DFT results

At the r2SCANh level, Au2CdCs2MgTe4 [C222] shows a calculated band gap of 2.97 eV.

At the HSE level, AlB2GdO6 [Ibam] shows a calculated band gap of 6.33 eV.

According to HSE, RbBa2Zr2N4F [I4/mmm] has a calculated band gap of 2.18 eV.

At the HSE level, LiZn2AlS4 [I-4] shows a calculated band gap of 4.04 eV.

According to HSE, As3GePSn [P2] has a calculated band gap of 1.42 eV.

According to HSE, AlPtTa [Pnma] (spin polarization neglected) has a calculated band gap of 0.00 eV.

At the HSE level, LaMgN4NbZn [I-4] shows a calculated band gap of 3.05 eV.

At the HSE level, ordered In1.5Ga0.5O3 [R3] shows a calculated band gap of 3.06 eV.

At the HSE06+D3 level, cyclodecasulfur (S) shows a calculated band gap of 2.97 eV. Measurements on S (Fddd) find a band gap of 2.5 eV.

According to HSE, Cr4Al [R-3m] has a calculated band gap of 0.58 eV.

According to HSE, Cs2PbSi [Ibca] has a calculated band gap of 1.10 eV.

At the r²SCAN level, In3LiSe4 [Pm-3m] shows a calculated band gap of 0.00 eV.

According to HSE, Sn3Te6Y2 [C2/m] has a calculated band gap of 0.74 eV.

At the DD-r2SCANH level, O8Sc4Ti [Cm] shows a calculated band gap of 5.88 eV.

According to HSE, ordered Mg0.5Cd0.5S [I-42d] has a calculated band gap of 3.23 eV.

At the HSE level, Sr2Y3N3H4 [I4/mmm] shows a calculated band gap of 1.39 eV.